Computed values

phosphorus at the Σ5 (310)[001] symmetric tilt grain boundary in fcc iridium (most stable interstitial site, one solute atom per 0.94 nm²) was studied in r²SCAN (remark: this method missed its lab check), where its solute segregation energy, referenced to a substitutional site in bulk Ir (negative values favour segregation) equals -2.36 eV.

thorium at the coincidence-lattice interface between the (111) face of Ir and the (001) face of TiN (one solute atom per 1.02 nm², matched at 16:11 surface cells, rotated by 4.3°, TiN strained by 3.6% and 0.3%) was studied in RPBE (remark: not checked against measurements; an idealized interface, with no sites tried inside the TiN), where its energy change on moving the solute from a substitutional site in bulk Ir to the most stable segregation site equals -1.79 eV.

phosphorus at the coincidence-lattice interface of iridium (111) with the oxygen-terminated (0001) face of α-quartz SiO2 (one solute atom per 0.83 nm², matched at 13:4 surface cells, rotated by 13.9°, SiO2 strained by -0.4% and -0.4%) was studied in RPBE (remark: not checked against measurements; an idealized interface, with no sites tried inside the SiO2; the partner has distorted), where its energy change on moving the solute from a substitutional site in bulk Ir to the most stable segregation site equals -3.40 eV.